Simulation summary

crystal; symmetry; case; theory; remark; result
Hf₂FeIn; No. 123; -; PBEsol; -; volume per atom 18.0 Å3/atom
inverse Heusler Fe₂CoSi; -; -; MACE-MPA-0 (machine-learned potential); -; volume per atom 11.1 Å3/atom
TiV₂C₂; No. 71; -; r2SCAN; -; volume per atom 11.1 Å3/atom
NiAg4; Immm; -; r2SCAN; -; computed energy band gap 0.00 eV
MgGeTeO₆; No. 149; -; PBEsol; -; volume per atom 10.9 Å3/atom
Ta₄TiNbFe₂; No. 123; -; HSE06; doubtful: it includes the strain energy of another functional's geometry; formation energy 0.10 eV/atom
Al₃SbAs₂; No. 164; P-3m1 order with 33% unlike pairs; HSE06; -; computed energy band gap 0.00 eV
Ca₅P₈; No. 12; -1% biaxial strain in the (001) plane; LDA; -; electron band mass 0.47 m_e